DFT results

With DFT-LDA, we obtain for CaSbTe3 (space group R-3) a directionally averaged hole effective mass (harmonic mean) of 0.247 m_e.
Calculations on Cd$_3$Zn$_2$Se$_3$Te$_2$ (space group Cm) (uniaxial [100] strain of -0.75%) with GGA-PBEsol yield a directionally averaged hole effective mass (harmonic mean) of 0.409 m_e, a ΔE vs. the undeformed cell of 0.326 meV/atom and a longitudinal stress in uniaxial tension (+) or compression (−) of -0.447 GPa.
With r²SCAN, we obtain for Ag3NO3Se (space group R3c) a directionally averaged hole effective mass (harmonic mean) of 1.542 m_e.
Calculations on Mg3ZnO4 (space group Cmmm) (on the lattice of Mg3MnO4) with r²SCAN (remark: doubtful) yield a directionally averaged hole effective mass (harmonic mean) of 1.665 m_e.
With PBEsol+D3(BJ), we obtain for K2LiGaF6 (space group Fm-3m) (at 5 GPa) (remark: doubtful) a directionally averaged hole effective mass (harmonic mean) of 2.431 m_e.
Calculations on Mg$_6$SnO$_8$ (space group Fm$\bar{3}$m) (+1.5% biaxial strain parallel to (001)) with LAK (remark: doubtful) yield a directionally averaged hole effective mass (harmonic mean) of 1.566 m_e.
With optPBE-vdW, we obtain for RbBeP (space group P6$_3$/mmc) a directionally averaged hole effective mass (harmonic mean) of 0.424 m_e.
Calculations on C7H3ClN2O2 (space group P-1) (+2.25% biaxial strain in the (001) plane) with rVV10 (remark: doubtful) yield a directionally averaged hole effective mass (harmonic mean) of 3.852 m_e.
With SCAN, we obtain for Sn$_2$MgO$_3$ (space group Pmn2$_1$) a directionally averaged hole effective mass (harmonic mean) of 0.488 m_e.
With DFT-LDA, we obtain for MgHfO3 (space group P4mm) (remark: doubtful) a directionally averaged hole effective mass (harmonic mean) of 1.696 m_e.
Calculations on ordered Mg$_{0.8}$Zn$_{0.2}$S (space group R3m) (uniaxial [11$\bar{2}$0] strain of -0.75%) with AK13 yield a directionally averaged hole effective mass (harmonic mean) of 0.912 m_e.
With r2SCAN+rVV10, we obtain for MnGeI$_4$ (space group C2/m) a directionally averaged hole effective mass (harmonic mean) of 0.723 m_e, a Voigt–Reuss–Hill shear modulus of 10.39 GPa, an aggregate Young's modulus Y (VRH) of 26.25 GPa, a largest on-site spin moment of 4.632 Bohr magnetons and a ν$_{VRH}$ of 0.264.
With r²SCAN, we obtain for ScZn$_3$AlO$_6$ (space group R3m) (external pressure of 3 GPa) a directionally averaged hole effective mass (harmonic mean) of 1.202 m_e.
Calculations on Y$_6$ScInN$_8$ (space group P2/m) (uniaxial [100] strain of -0.8%) with r²SCAN yield a directionally averaged hole effective mass (harmonic mean) of 0.516 m_e, a ΔE vs. the undeformed cell of 0.869 meV/atom and a longitudinal stress in uniaxial tension (+) or compression (−) of -2.318 GPa.
Calculations on Li$_4$Pb$_2$S$_5$O (space group Cm) with mBJ yield a directionally averaged hole effective mass (harmonic mean) of 1.581 m_e.
Calculations on Bi$_2$S$_3$ (space group P31c) (-0.8% biaxial strain parallel to (0001)) with GGA-PBEsol yield a directionally averaged hole effective mass (harmonic mean) of 0.462 m_e, a ΔE vs. the undeformed cell of 0.768 meV/atom and a mean in-plane normal stress in the tension-positive convention of -0.584 GPa.
With HSE06+D3, we obtain for LiH$_3$NI (space group P2$_1$) (remark: doubtful) a directionally averaged hole effective mass (harmonic mean) of 1.039 m_e.
With DFT-LDA, we obtain for MgHCl (space group P6$_3$/mmc) a directionally averaged hole effective mass (harmonic mean) of 0.747 m_e.
With MS0, we obtain for FeNb2S6 (space group Cm) (remark: doubtful) a directionally averaged hole effective mass (harmonic mean) of 1.810 m_e.
With BEEF-vdW, we obtain for KAuSe (space group Cmcm) a directionally averaged hole effective mass (harmonic mean) of 0.939 m_e.
Calculations on SiO$_2$ (space group P2$_1$) with HSE (remark: doubtful) yield a directionally averaged hole effective mass (harmonic mean) of 2.136 m_e.
Calculations on La$_2$GeBr$_2$ (space group P$\bar{3}$m1) (+1.12% shear deformation between [1$\bar{1}$00] and [11$\bar{2}$0]) with rev-vdW-DF2 (remark: doubtful) yield a directionally averaged hole effective mass (harmonic mean) of 0.906 m_e.
With r²SCAN, we obtain for CsMg$_4$SbAs$_2$ (space group P4/mmm) (+1% biaxial strain parallel to (100)) a directionally averaged hole effective mass (harmonic mean) of 1.171 m_e, a ΔE vs. the undeformed cell of 1.091 meV/atom and a mean in-plane normal stress in the tension-positive convention of 0.626 GPa.
With mBEEF, we obtain for Au4CoSn2S7 (space group C2) (remark: not the ground state; doubtful) a directionally averaged hole effective mass (harmonic mean) of 2.231 m_e.
With r²SCAN, we obtain for MgBi$_2$O$_6$ (space group C2/m) (remark: doubtful) a directionally averaged hole effective mass (harmonic mean) of 0.649 m_e.
With r²SCAN, we obtain for NaSc2SbO6 (space group R3) (on the lattice of NaSc2BiO6) (remark: doubtful) a directionally averaged hole effective mass (harmonic mean) of 7.340 m_e.
With r2SCAN+SOC, we obtain for KLaS2 (space group R-3m) a directionally averaged hole effective mass (harmonic mean) of 0.849 m_e.
Calculations on C$_{12}$H$_{10}$Cl$_2$HgN$_2$O$_4$ (space group P$\bar{1}$) with r2SCAN+D3(BJ) (remark: doubtful) yield a directionally averaged hole effective mass (harmonic mean) of 2.043 m_e.
With mBEEF, we obtain for Na$_3$Ag$_3$Bi$_2$ (space group R$\bar{3}$m) (remark: doubtful: the gap is so narrow that the bands may be inverted) a directionally averaged hole effective mass (harmonic mean) of 0.205 m_e.
With r2SCAN+D3(BJ), we obtain for C$_2$H$_4$N$_2$O$_2$ (space group P2$_1$/c) (external pressure of 1.5 GPa) (remark: doubtful) a directionally averaged hole effective mass (harmonic mean) of 2.510 m_e.
With DFT-LDA, we obtain for CSe2 (space group P42/mnm) (at 6 GPa) (remark: doubtful) a directionally averaged hole effective mass (harmonic mean) of 0.410 m_e.
With AK13, we obtain for C14H24Si2 (space group C2/m) (at 2 GPa) (remark: doubtful) a directionally averaged hole effective mass (harmonic mean) of 3.862 m_e.